EuNiH₃ in #221
functional: r2SCAN meta-GGA
reflectance at 450 nm: 30 %
reflectance at 550 nm: 27 %
reflectance at 633 nm: 24 %
reflectance at 650 nm: 24 %

NaLuTe₂ in #164
functional: HSE06 hybrid DFT
calculated smallest valence-to-conduction band separation at the same k-point: 2.85 eV
calculated Eg (with SOC): 1.56 eV
calculated spin-orbit-corrected direct band-gap energy: 2.48 eV

Co₃Al in #225
functional: r2SCAN meta-GGA
unscreened plasma frequency: 6.82 eV
vF,rms: 5.61 ×10⁵ m/s
product of electrical resistivity ρ and carrier mean free path λ: 8.64 ×10⁻¹⁶ Ω m²
spin polarization of the current: 85 %

Ag₃WBr₂Cl₆ in #12
functional: HSE06 hybrid DFT
max. abs. magnetic moment per W atom (within atomic spheres): 0.67 μ_B

Sr₃CaSb₂S in #71
functional: r²SCAN+rVV10
rate of change of the band gap with pressure: -30.0 meV/GPa
calculated dE_g/d ln V: 1.19 eV
calculated hydrostatic deformation potential of the lowest direct gap (dE/d ln V): 1.01 eV
bulk modulus under hydrostatic loading: 39.5 GPa

NiAlSi in #166
functional: r2SCAN meta-GGA
mean imaginary part of the interband dielectric function from 800 to 2500 nm: 23

Pd₂AuGa in #123
functional: r2SCAN meta-GGA
mean Bader basin volume V_Bader of Pd: 15.8 Å^3
mean Bader basin volume V_Bader of Au: 18.3 Å^3
mean Bader basin volume V_Bader of Ga: 11.1 Å^3

CsAlH2 in Cmcm
functional: r2SCAN meta-GGA
heat of formation: -0.3 eV/atom

Mn2ScO4 in Imma
functional: r²SCAN+U
net spin moment: 0.0 μB/atom

FrLuMnSe3 in Cmcm
functional: r²SCAN with spin–orbit coupling
anisotropy constant K: 0.15 MJ/m³
MCA energy: 0.16 meV per magnetic atom

C15H16ClNO2S in P-1
functional: r²SCAN+rVV10
electron DOS effective mass: 3.0 m₀
effective density of states in the conduction band at 300 K: 1.3e+20 cm⁻³
energy separation to the next conduction band: 0.04 eV
mh: 29 m₀
mh* (DOS): 13 m₀
effective valence band density of states (300 K): 1.2e+21 cm⁻³

CoSeO3·H2O in P21/c
functional: r²SCAN+U+rVV10
E above hull: 8 meV per atom
density: 3.92 g/cc